DFT results

Si, Siᵢ defect, charge -1, spin 1/2, about C2v symmetry, nucleus: Si with 5 Si at 2.35 to 2.46 Å, 2.46 Å from the atom with the most spin, mean of 2 alike by PBEsol on HSE06 geometries (remark: probably depends on the cell's size; sensitive to the k-mesh) => atomic spin population (Voronoi partitioning) 0.022 electrons
*CHCHCHC + *O → *CCHCHC + *OH on Ru(0001) by rev-vdW-DF2 => breaking C-H bond distance at the TS 1.57 angstrom, length of the forming H-O bond in the transition state 1.31 angstrom, rigid-slab imaginary frequency at the first-order saddle point, given as a positive number 1600 1/cm, net charge on the adsorbate at the saddle point (Bader partitioning) -1.62 e, zero-point vibrational energy correction to the forward reaction barrier -0.13 eV